Computed values

[HSE06 (partly with r2SCAN force constants) + T-matrix and Boltzmann transport] diamond cubic Si (space group Fd-3m), Te on Si's site, charge +1, 1 unpaired electron, no free-carrier scattering, 1e20 defects/cm³ (remark: the same calculation in r2SCAN missed its lab check on dopants that give free carriers; leaves out scattering by the defect's spin or reorientation; from a small supercell, whose images affect the defect strongly): decrease in the lattice contribution to the thermal conductivity at 300 K = 63 %, defect contribution to the thermal resistivity at 300 K = 9.8 m K/kW
[PBE0-D3(BJ)/SMD//B3LYP-D4 with no outer waters] the aqueous conversion of [Al(C6H5O2)(H2O)4]²⁺ (octahedral, singlet, ligand bound by 1 phenolic O and 1 phenolic OH, protonated at coordinated phenolic O) to [Al(C6H5O2)(H2O)5]²⁺ (octahedral, singlet, ligand bound by 1 phenolic O, protonated at phenolic O), balanced by liquid water; ligand, in any protonation state: catecholate (remark: not checked against measurements): standard Gibbs free energy change at 25 °C = 6.8 kJ/mol
[transition-state theory on optB88-vdW//r2SCAN+rVV10] clean TiSi2(001) with the C54 structure, reaction [C2H3O2]* + Ru(tmm)(CO)3 → [C2H3O2]Ru(tmm)(CO)2* + CO (Ru(tmm)(CO)3 = tricarbonyl(trimethylenemethane)ruthenium) at a full inhibitor layer of acetic acid (bound by AcOH → C2H3O2* + H*; 3.2 per nm²), 1.57 nm² cell, gas at 10 Pa (remark: not checked against measurements; the slab has a lower form; with estimated vibrations): Arrhenius activation energy of the reaction from the adsorbed state at 250 °C = 1.72 eV, log10[k(250 °C)/s⁻¹] for the adsorbed precursor state reacting = -3.5, log10 of the reverse rate constant in s⁻¹ at 250 °C = -1.3, kB T² d ln k_des/dT for the gaseous product at 250 °C = 0.99 eV, log10 of the desorption rate constant of the gaseous product in s⁻¹ at 250 °C = 6.1, log10 of the probability of reaction per gas-surface collision at 250 °C = -15.4
[harmonic transition-state theory on rev-vdW-DF2] the reaction cyclo[CH(SiI)CHCHCHCH]* → cyclo[CH(Si)CHCHCHCH]* + I* on Si-terminated IrSi(011) (axes b < a < c) (remark: this method missed its lab check on barriers): log10 k_fwd (s⁻¹) at 200 °C = 6.5, log10 k_fwd (s⁻¹) at 300 °C = 7.7, log10 k_fwd (s⁻¹) at 400 °C = 8.5, 300 °C reverse rate constant per site at unit coverages, log10(k/s⁻¹) = 8.9